First-principles data

Formula  Symmetry  Case  measured  Method  Computed electronic band gap [eV]
Zn2Cd3PbSe6  Cm, #8  -  -  HLE16  2.10
In4AsN2P  Cm, #8  -  -  SCAN  0.00
In2MnHgF6  Fm-3m  -  -  PBEsol+DMFT  1.49
TlCdFCl2  P21/m  -  -  DD-PBE0  5.53
Re4S4Te3Se  R3m, #160  biaxially strained by +1% in the (0001) plane, cell otherwise fixed  -  DFT-HSE06  0.48
FeSi  Pm-3m, #221  (001) biaxial strain, ε = +1%  FeSi (cubic): band gap = 0.06 eV (approximate, at or below 100 K; gap disappears on warming)  DFT-HSE06  0.00
Pb3Cl3I2Br  R3, #146  -  -  DFT-HSE06  3.41
NbCsO3  R3m, #160  -  -  DFT-HSE06  4.55